Crystal; Space group; Case; Method; Remark; Result
ZnInGaO4; No. 160; Ca replacing In; DD-RSH-CAM; "a lower state may be missing; this method missed its lab check on levels"; "zero phonon line (electron capture at charge 0) 2.85 eV; relaxation energy (electron capture at charge 0) 1.30 eV; mean phonon energy (electron capture at charge 0) 43 meV; lower bound on the Huang Rhys factor (electron capture at charge 0) 30.4; classical barrier to nonradiative capture (electron capture at charge 0) 0.46 eV; emission peak if radiative (electron capture at charge 0) 1.55 eV"
anatase (TiO2); -; Pt replacing Ti; r2SCAN with HSE06 band edges; a charge may not be stable; "zero phonon line (electron capture at charge +1) 2.33 eV; relaxation energy (electron capture at charge +1) 0.56 eV; mean phonon energy (electron capture at charge +1) 86 meV; lower bound on the Huang Rhys factor (electron capture at charge +1) 6.5; classical barrier to nonradiative capture (electron capture at charge +1) 1.41 eV; emission width at 300 K (electron capture at charge +1) 0.54 eV"
cristobalite-like GeSe2; I-42d; B on Ge's site; r2SCAN+rVV10 with HSE06 band edges + a polaron self-interaction correction; "a charge may not be stable; this method missed its lab check on levels"; "zero phonon line (electron capture at charge 0) 1.79 eV; relaxation energy (electron capture at charge 0) 0.52 eV; mean phonon energy (electron capture at charge 0) 30 meV; lower bound on the Huang Rhys factor (electron capture at charge 0) 17.6; classical barrier to nonradiative capture (electron capture at charge 0) 0.76 eV; emission width at 300 K (electron capture at charge 0) 0.41 eV"
orthorhombic GeSe; -; Hf replacing Ge; DD-RSH-CAM; a less sure level; "zero phonon line (hole capture at charge +1) 0.79 eV; relaxation energy (hole capture at charge +1) 0.18 eV; mean phonon energy (hole capture at charge +1) 20 meV; classical barrier to nonradiative capture (hole capture at charge +1) 0.52 eV; emission peak if radiative (hole capture at charge +1) 0.61 eV; emission width at 300 K (hole capture at charge +1) 0.23 eV"
GaN; -; Au at an interstitial site; r2SCAN with HSE06 band edges; a lower state may be missing; "zero phonon line (hole capture at charge 0) 3.04 eV; relaxation energy (hole capture at charge 0) 1.33 eV; mean phonon energy (hole capture at charge 0) 40 meV; classical barrier to nonradiative capture (hole capture at charge 0) 0.55 eV; emission width at 300 K (hole capture at charge 0) 0.67 eV"
GeAsSe; No. 52; N at an interstitial site; DD-RSH-CAM; "a lower state may be missing; this method missed its lab check on levels"; "zero phonon line (hole capture at charge -1) 1.66 eV; relaxation energy (hole capture at charge -1) 0.25 eV; mean phonon energy (hole capture at charge -1) 18 meV; lower bound on the Huang Rhys factor (hole capture at charge -1) 13.9; classical barrier to nonradiative capture (hole capture at charge -1) 1.94 eV; emission peak if radiative (hole capture at charge -1) 1.41 eV"
β-Ga2O3; C2/m; Mg on Ga's site, on the 4i site with 6 O neighbours at a mean 2.00 Å; HSE06; "a lower state may be missing; not checked against measurements"; "zero phonon line (electron capture at charge 0) 3.43 eV; relaxation energy (electron capture at charge 0) 1.27 eV; mean phonon energy (electron capture at charge 0) 54 meV; lower bound on the Huang Rhys factor (electron capture at charge 0) 23.6; classical barrier to nonradiative capture (electron capture at charge 0) 0.92 eV; emission peak if radiative (electron capture at charge 0) 2.16 eV"
AlSb; F-43m; P on Al's site; HSE06; -; "zero phonon line (electron capture at charge +1) 1.03 eV; relaxation energy (electron capture at charge +1) 0.13 eV; mean phonon energy (electron capture at charge +1) 29 meV; lower bound on the Huang Rhys factor (electron capture at charge +1) 4.6; classical barrier to nonradiative capture (electron capture at charge +1) 1.49 eV; emission peak if radiative (electron capture at charge +1) 0.89 eV"
wurtzite BeO; No. 186; C replacing O; HSE06; -; "zero phonon line (hole capture at charge -2) 4.96 eV; relaxation energy (hole capture at charge -2) 1.30 eV; mean phonon energy (hole capture at charge -2) 118 meV; lower bound on the Huang Rhys factor (hole capture at charge -2) 11.0; classical barrier to nonradiative capture (hole capture at charge -2) 2.58 eV; emission peak if radiative (hole capture at charge -2) 3.66 eV"
4H-SiC; No. 186; As at an interstitial site; HSE06; "a lower state may be missing; the guest may have taken a host atom's site; this method missed its lab check on levels"; "zero phonon line (electron capture at charge +2) 1.78 eV; relaxation energy (electron capture at charge +2) 0.57 eV; mean phonon energy (electron capture at charge +2) 76 meV; lower bound on the Huang Rhys factor (electron capture at charge +2) 7.5; classical barrier to nonradiative capture (electron capture at charge +2) 0.64 eV; emission peak if radiative (electron capture at charge +2) 1.21 eV"
rhombohedral Bi2Te3; No. 166; Cr replacing Bi; HSE06; this method missed its lab check on levels; "zero phonon line (hole capture at charge -1) 0.56 eV; relaxation energy (hole capture at charge -1) 0.36 eV; mean phonon energy (hole capture at charge -1) 10 meV; lower bound on the Huang Rhys factor (hole capture at charge -1) 37.0; classical barrier to nonradiative capture (hole capture at charge -1) 0.03 eV"
HfZrO4; No. 65; Zn replacing Zr; r2SCAN with HSE06 band edges; -; "zero phonon line (electron capture at charge +2) 4.34 eV; relaxation energy (electron capture at charge +2) 3.46 eV"
alpha-Si3N4; P31c; Ag on Si's site, on the 6c site with 4 N neighbours at a mean 1.74 Å; HSE06; -; "zero phonon line (hole capture at charge -3) 3.42 eV; relaxation energy (hole capture at charge -3) 0.95 eV; mean phonon energy (hole capture at charge -3) 67 meV; classical barrier to nonradiative capture (hole capture at charge -3) 1.62 eV; emission peak if radiative (hole capture at charge -3) 2.48 eV; emission width at 300 K (hole capture at charge -3) 0.64 eV"
α-Al2O3; -; Er replacing Al; DD-RSH-CAM; the carriers may be the host's own; "zero phonon line (electron capture at charge +1) 8.24 eV; relaxation energy (electron capture at charge +1) 1.85 eV; mean phonon energy (electron capture at charge +1) 76 meV; lower bound on the Huang Rhys factor (electron capture at charge +1) 24.4; classical barrier to nonradiative capture (electron capture at charge +1) 5.51 eV; emission peak if radiative (electron capture at charge +1) 6.39 eV"
ferroelectric LiNbO3; R3c; interstitial Mo; DD-RSH-CAM; "a lower state may be missing; an unsure finite-size correction; a charge may not be stable; the guest may have taken a host atom's site; this method missed its lab check on levels"; "zero phonon line (electron capture at charge +6) 3.17 eV; relaxation energy (electron capture at charge +6) 1.10 eV; mean phonon energy (electron capture at charge +6) 86 meV; lower bound on the Huang Rhys factor (electron capture at charge +6) 12.8; classical barrier to nonradiative capture (electron capture at charge +6) 0.98 eV; emission peak if radiative (electron capture at charge +6) 2.07 eV"
Ge; -; substitutional Ir impurity; DD-RSH-CAM; "an unsure finite-size correction; this method missed its lab check on levels"; zero phonon line (electron capture at charge 0) 0.36 eV
cubic SrTiO3; No. 221; Ge replacing Sr; r2SCAN with HSE06 band edges; -; "zero phonon line (electron capture at charge +1) 1.75 eV; relaxation energy (electron capture at charge +1) 1.53 eV; mean phonon energy (electron capture at charge +1) 49 meV; lower bound on the Huang Rhys factor (electron capture at charge +1) 31.0; classical barrier to nonradiative capture (electron capture at charge +1) 0.01 eV"
Al7BN8; No. 8; Ta replacing Al, ordered alloy, Wyckoff position 4b, coordinated by 4 N at an average distance of 1.90 Å; HSE06; -; "zero phonon line (hole capture at charge +1) 3.20 eV; relaxation energy (hole capture at charge +1) 1.29 eV; mean phonon energy (hole capture at charge +1) 70 meV; lower bound on the Huang Rhys factor (hole capture at charge +1) 18.4; classical barrier to nonradiative capture (hole capture at charge +1) 0.71 eV; emission peak if radiative (hole capture at charge +1) 1.91 eV"
molybdenite (MoS2); No. 194; Li replacing Mo; DD-RSH-CAM; a lower state may be missing; "zero phonon line (hole capture at charge -2) 0.88 eV; relaxation energy (hole capture at charge -2) 0.04 eV; emission peak if radiative (hole capture at charge -2) 0.84 eV; emission width at 300 K (hole capture at charge -2) 0.11 eV"
zinc-blende GaAs; F-43m; Bi on Ga's site; HSE06; -; zero phonon line (hole capture at charge 0) 0.81 eV
h-BN; No. 194; Hf replacing B; r2SCAN+rVV10 with HSE06 band edges; this method missed its lab check on levels; "zero phonon line (hole capture at charge 0) 3.86 eV; relaxation energy (hole capture at charge 0) 0.88 eV; mean phonon energy (hole capture at charge 0) 104 meV; lower bound on the Huang Rhys factor (hole capture at charge 0) 8.5; classical barrier to nonradiative capture (hole capture at charge 0) 2.51 eV; emission width at 300 K (hole capture at charge 0) 0.73 eV"
monoclinic HfO2; No. 14; As at an interstitial site; r2SCAN with HSE06 band edges; a lower state may be missing; "zero phonon line (hole capture at charge -3) 4.00 eV; relaxation energy (hole capture at charge -3) 1.02 eV; mean phonon energy (hole capture at charge -3) 49 meV; lower bound on the Huang Rhys factor (hole capture at charge -3) 20.7; classical barrier to nonradiative capture (hole capture at charge -3) 2.18 eV; emission width at 300 K (hole capture at charge -3) 0.61 eV"
Si2ON2; No. 36; Ce replacing Si; HSE06; not checked against measurements; "zero phonon line (hole capture at charge -1) 3.41 eV; relaxation energy (hole capture at charge -1) 1.02 eV; mean phonon energy (hole capture at charge -1) 85 meV; lower bound on the Huang Rhys factor (hole capture at charge -1) 12.1; classical barrier to nonradiative capture (hole capture at charge -1) 1.39 eV; emission peak if radiative (hole capture at charge -1) 2.39 eV"
2H-WSe2; No. 194; Cr at an interstitial site; DD-RSH-CAM; "a lower state may be missing; a less sure level; a charge may not be stable; this method missed its lab check on levels"; "zero phonon line (electron capture at charge +2) 1.26 eV; relaxation energy (electron capture at charge +2) 0.06 eV; emission peak if radiative (electron capture at charge +2) 1.20 eV; emission width at 300 K (electron capture at charge +2) 0.13 eV"
rutile MgF2; No. 136; W replacing Mg; HSE06; -; "zero phonon line (electron capture at charge +2) 5.70 eV; relaxation energy (electron capture at charge +2) 1.63 eV; mean phonon energy (electron capture at charge +2) 74 meV; lower bound on the Huang Rhys factor (electron capture at charge +2) 22.0; classical barrier to nonradiative capture (electron capture at charge +2) 2.54 eV; emission peak if radiative (electron capture at charge +2) 4.07 eV"
zinc-blende BP; No. 216; Ru at an interstitial site; HSE06; "a lower state may be missing; this method missed its lab check on levels"; "zero phonon line (electron capture at charge +1) 1.30 eV; relaxation energy (electron capture at charge +1) 0.27 eV; mean phonon energy (electron capture at charge +1) 39 meV; lower bound on the Huang Rhys factor (electron capture at charge +1) 7.0; classical barrier to nonradiative capture (electron capture at charge +1) 0.97 eV; emission peak if radiative (electron capture at charge +1) 1.03 eV"
CaF2; No. 225; Si replacing Ca; r2SCAN with HSE06 band edges; -; "zero phonon line (hole capture at charge -1) 7.80 eV; relaxation energy (hole capture at charge -1) 2.39 eV; mean phonon energy (hole capture at charge -1) 36 meV; lower bound on the Huang Rhys factor (hole capture at charge -1) 66.8; classical barrier to nonradiative capture (hole capture at charge -1) 3.06 eV; emission width at 300 K (hole capture at charge -1) 0.89 eV"
ZnO; -; Ru at an interstitial site; r2SCAN with HSE06 band edges; "a lower state may be missing; an unsure finite-size correction"; "zero phonon line (electron capture at charge +3) 1.49 eV; relaxation energy (electron capture at charge +3) 0.70 eV; mean phonon energy (electron capture at charge +3) 54 meV; lower bound on the Huang Rhys factor (electron capture at charge +3) 12.9; classical barrier to nonradiative capture (electron capture at charge +3) 0.23 eV; emission width at 300 K (electron capture at charge +3) 0.52 eV"
GaAl7N8; No. 8; W at an interstitial site, alloy with an ordered atomic arrangement; HSE06; "a lower state may be missing; this method missed its lab check on levels"; "zero phonon line (hole capture at charge +1) 2.92 eV; relaxation energy (hole capture at charge +1) 0.91 eV; emission peak if radiative (hole capture at charge +1) 2.01 eV; emission width at 300 K (hole capture at charge +1) 0.62 eV"
B-Nb2O5; C2/c; Ge on Nb's site; HSE06; "a charge may not be stable; not checked against measurements"; "zero phonon line (electron capture at charge 0) 3.01 eV; relaxation energy (electron capture at charge 0) 1.66 eV; mean phonon energy (electron capture at charge 0) 49 meV; lower bound on the Huang Rhys factor (electron capture at charge 0) 34.2; classical barrier to nonradiative capture (electron capture at charge 0) 0.28 eV; emission peak if radiative (electron capture at charge 0) 1.36 eV"
AlAs; -; Ta at an interstitial site; HSE06; "a lower state may be missing; this method missed its lab check on levels"; "zero phonon line (hole capture at charge +1) 1.12 eV; relaxation energy (hole capture at charge +1) 0.19 eV; mean phonon energy (hole capture at charge +1) 41 meV; lower bound on the Huang Rhys factor (hole capture at charge +1) 4.8; classical barrier to nonradiative capture (hole capture at charge +1) 1.10 eV; emission peak if radiative (hole capture at charge +1) 0.92 eV"
cubic Y2O3; Ia-3; interstitial Ag; DD-RSH-CAM; "a lower state may be missing; the carriers may be the host's own; this method missed its lab check on levels"; "zero phonon line (electron capture at charge +2) 5.39 eV; relaxation energy (electron capture at charge +2) 1.33 eV; mean phonon energy (electron capture at charge +2) 62 meV; lower bound on the Huang Rhys factor (electron capture at charge +2) 21.4; classical barrier to nonradiative capture (electron capture at charge +2) 3.12 eV; emission peak if radiative (electron capture at charge +2) 4.07 eV"